DFT results

[r2SCAN-D4//ωB97X-D3(BJ)] gas-phase dissociative electron attachment e⁻ + SiMe3F → SiMe3 + F⁻ (remark: not checked against measurements): thermochemical threshold energy at 0 K = 3.43 eV
[B2GP-PLYP-D3(BJ)//ωB97X-D3(BJ)] gas-phase dissociative ionization e⁻ + GeF4(py) → GeF4⁺ + pyridine + 2 e⁻, py: pyridine (remark: not checked against measurements): thermochemical threshold energy at 0 K = 15.75 eV
[PBE0-D3(BJ)//ωB97X-D3(BJ)] the gas-phase dissociative ionization e⁻ + RhCp(CO)(CNMe) → Rh(CO)(CNMe)⁺ + Cp + 2 e⁻, CNMe: methyl isocyanide (remark: not checked against measurements; a ground state's spin is unsure): thermochemical threshold energy at 0 K = 10.34 eV
[PBE0-D3(BJ)//ωB97X-D3(BJ)] NH3⁺ + Ir(CO) + 2e⁻ fragmentation channel of gas-phase Ir(CO)(NH3) under electron impact (remark: not checked against measurements): thermochemical threshold energy at 0 K = 11.81 eV
[r2SCAN-D4//ωB97X-D3(BJ)] gas-phase dissociative electron attachment e⁻ + GeH(NMe2)2 → Ge(NMe2)2⁻ + H (remark: not checked against measurements): thermochemical threshold energy at 0 K = 1.26 eV
[r2SCAN-D4//ωB97X-D3(BJ)] polar dissociation of an isolated HC3N molecule to C2H⁺ and CN⁻ by electron impact, parent molecule: cyanoacetylene (remark: not checked against measurements): thermochemical threshold energy at 0 K = 14.13 eV
[CCSD(T)//ωB97X-D3(BJ)] gas-phase reaction e + TaF → Ta⁺ + F + 2e (remark: not checked against measurements; spin-contaminated; an atom's spin-orbit lowering may be too small): thermochemical threshold energy at 0 K = 13.64 eV
[B2GP-PLYP-D3(BJ)//ωB97X-D3(BJ)] gas-phase DI process e⁻ + MoCl(OH) → 2e⁻ + MoCl⁺ + OH (remark: not checked against measurements): thermochemical threshold energy at 0 K = 12.12 eV
[PBE0-D3(BJ)//ωB97X-D3(BJ)] gas-phase dissociative electron attachment e⁻ + SiMeI3 → SiI3 + CH3⁻ (remark: not checked against measurements): thermochemical threshold energy at 0 K = 3.56 eV
[B2GP-PLYP-D3(BJ)//ωB97X-D3(BJ)] gas-phase ion-pair formation e⁻ + W(vinyl)Cl5 → W(vinyl)Cl4⁺ + Cl⁻ + e⁻ (remark: not checked against measurements): thermochemical threshold energy at 0 K = 6.50 eV
[PBE0-D3(BJ)//ωB97X-D3(BJ)] the gas-phase dissociative ionization e⁻ + (CF3)2C=CH2 → CF3CCH2⁺ + CF3 + 2 e⁻, parent molecule: hexafluoroisobutene: thermochemical threshold energy at 0 K = 13.61 eV
[CCSD(T)//ωB97X-D3(BJ)] the gas-phase dissociative electron attachment e⁻ + SiH3SiH → Si(SiH3) + H⁻ (remark: not checked against measurements): thermochemical threshold energy at 0 K = 2.47 eV
[PBE0-D3(BJ)//ωB97X-D3(BJ)] Cl⁻ + GeF⁺ ion-pair channel of gas-phase GeFCl under electron impact (remark: not checked against measurements): thermochemical threshold energy at 0 K = 8.27 eV
[ωB97M-V//ωB97X-D3(BJ)] gas-phase ion-pair formation e⁻ + SbH2(OMe) → SbH2⁻ + OCH3⁺ (rearranged) + e⁻ (remark: not checked against measurements): thermochemical threshold energy at 0 K = 8.51 eV
[CCSD(T)//ωB97X-D3(BJ)] SiFI2⁻ formation by electron attachment to gas-phase SiFClI2 with loss of a neutral chlorine atom (remark: not checked against measurements): thermochemical threshold energy at 0 K = 1.42 eV
[ωB97M-V//ωB97X-D3(BJ)] Ir(CO) + Br⁻ channel of DEA to gaseous IrBr(CO) (remark: not checked against measurements): thermochemical threshold energy at 0 K = -0.34 eV
[PBE0-D3(BJ)//ωB97X-D3(BJ)] polar dissociation of an isolated W(CO)2(NO) molecule to W(CO)2⁺ and NO⁻ by electron impact (remark: not checked against measurements; a ground state's spin is unsure): thermochemical threshold energy at 0 K = 10.52 eV
[B2GP-PLYP-D3(BJ)//ωB97X-D3(BJ)] CN + Cl⁻ channel of DEA to gaseous ClCN, parent molecule: cyanogen chloride (remark: not checked against measurements): thermochemical threshold energy at 0 K = 0.97 eV
[r2SCAN-D4//ωB97X-D3(BJ)] the gas-phase ion-pair formation e⁻ + Ga(OH) → Ga⁺ + OH⁻ + e⁻ (remark: not checked against measurements): thermochemical threshold energy at 0 K = 9.17 eV
[B2GP-PLYP-D3(BJ)//ωB97X-D3(BJ)] gas-phase dissociative ionization e⁻ + InMe → In⁺ + CH3 + 2 e⁻ (remark: not checked against measurements): thermochemical threshold energy at 0 K = 7.90 eV
[ωB97M-V//ωB97X-D3(BJ)] gas-phase DI channel e⁻ + MoO2ClBr → 2e⁻ + MoOClBr⁺ + O (remark: not checked against measurements): thermochemical threshold energy at 0 K = 14.97 eV
[ωB97M-V//ωB97X-D3(BJ)] gas-phase dissociative electron attachment e⁻ + SnMe3(vinyl) → SnMe3⁻ + C2H3 (remark: not checked against measurements): thermochemical threshold energy at 0 K = 1.75 eV
[r2SCAN-D4//ωB97X-D3(BJ)] gas-phase dissociative electron attachment e⁻ + RuCp(SiH3)(CO) → Ru(SiH3)(CO) + Cp⁻ (remark: not checked against measurements): thermochemical threshold energy at 0 K = 2.43 eV
[B2GP-PLYP-D3(BJ)//ωB97X-D3(BJ)] gas-phase dissociative ionization e⁻ + InMe2(hfac) → InMe(hfac) + CH3⁺ + 2 e⁻, hfac: hexafluoroacetylacetonato (remark: not checked against measurements): thermochemical threshold energy at 0 K = 12.54 eV
[PBE0-D3(BJ)//ωB97X-D3(BJ)] H⁻ + Si(OH)⁺ ion-pair channel of gas-phase SiH(OH) under electron impact (remark: not checked against measurements): thermochemical threshold energy at 0 K = 9.17 eV
[PBE0-D3(BJ)//ωB97X-D3(BJ)] Br⁻ + GaO⁺ ion-pair channel of gas-phase GaOBr under electron impact (remark: not checked against measurements): thermochemical threshold energy at 0 K = 9.64 eV
[PBE0-D3(BJ)//ωB97X-D3(BJ)] gas-phase dissociative ionization e⁻ + ZrCpBr → ZrCp⁺ + Br + 2 e⁻ (remark: not checked against measurements): thermochemical threshold energy at 0 K = 10.34 eV
[ωB97M-V//ωB97X-D3(BJ)] gas-phase dissociative ionization e⁻ + Al(iPr)2 → Al(iPr) + iPr⁺ + 2 e⁻ (remark: not checked against measurements): thermochemical threshold energy at 0 K = 8.58 eV
[r2SCAN-D4//ωB97X-D3(BJ)] gas-phase dissociative electron attachment e⁻ + c-C5H10 → C5H9 (SMILES [CH]1CCCC1) + H⁻, parent molecule: cyclopentane (remark: not checked against measurements): thermochemical threshold energy at 0 K = 3.13 eV
[B2GP-PLYP-D3(BJ)//ωB97X-D3(BJ)] NH3⁺ + LaCl3 + 2e⁻ fragmentation channel of gas-phase LaCl3(NH3) under electron impact (remark: not checked against measurements): thermochemical threshold energy at 0 K = 11.34 eV
[ωB97M-V//ωB97X-D3(BJ)] gas-phase dissociative ionization e⁻ + MgCl(OtBu) → Mg(OtBu) + Cl⁺ + 2 e⁻ (remark: not checked against measurements): thermochemical threshold energy at 0 K = 17.87 eV
[PBE0-D3(BJ)//ωB97X-D3(BJ)] gas-phase DI channel e⁻ + NiHF → 2e⁻ + NiF⁺ + H (remark: not checked against measurements): thermochemical threshold energy at 0 K = 11.92 eV